Calculated properties

Calculations on MgZnSi2N4 (space group Pc) with vdW-DF2 yield a hole mass (harmonic mean over directions) of 1.206 m_e. With DFT (PBEsol), we obtain for orthorhombic In$_{2}$Al$_{2}$PBi$_{3}$ (space group #25) (+1.2% isotropic strain within the (010) plane) a longest distance from Bi to its first shell of neighbours of 2.889 Å and a strain normal to the (010) plane of -0.950 %. Calculations on cubic Mn$_{3}$NF$_{12}$ (space group #229) with PBE+U yield an energy of formation of -1.98 eV/atom. With PBE0@PBE, we obtain for a sheet of WSe2 (on the lattice of WS2) a calculated band gap of 2.59 eV. With DFT (PBEsol), we obtain for Co2AlSi2 (space group P-3m1) an energy of formation of -0.59 eV/atom. Calculations on ZrSi2O6 (space group C2) (+1% uniaxial strain along [100]) with DFT (PBE) yield a longest distance from Si to its first shell of neighbours of 1.641 Å and a mean transverse strain of -0.338 %. Calculations on monoclinic Sc$_{4}$Ga$_{3}$BN$_{8}$ (space group #6) with rev-vdW-DF2 yield a calculated band gap of 1.84 eV. With PW91, we obtain for SrCaO2 (space group R-3m) (at 6 GPa) a calculated smallest direct gap of 3.547 eV. Calculations on Fe2CoNi2 (space group I4mm) (-1.2% uniaxial strain along [001]) with DFT (PBEsol) yield a density of states within about 0.2 eV of the Fermi level of 1.005 states/eV per atom, a spin polarisation near the Fermi level of -49.12 %, a largest spin moment on one atom of 2.362 μB, an energy relative to the unstrained cell of 1.125 meV/atom and a uniaxial stress, positive in tension of -2.421 GPa. Calculations on Na3MnCPO7 (space group P21/m) (-1% uniaxial strain along [001]) with DFT (PBEsol) yield a longest distance from P to its first shell of neighbours of 1.562 Å and a mean transverse strain of 0.393 %. With DFT (PBE), we obtain for orthorhombic ordered Hf$_{0.5}$Zr$_{0.5}$CrN$_{2}$ (space group #25) a net moment of 0.46 μB/atom. Calculations on Na3Fe3TiO8 (space group P2/m) with PBE+U yield a net moment of 0.33 μB/atom.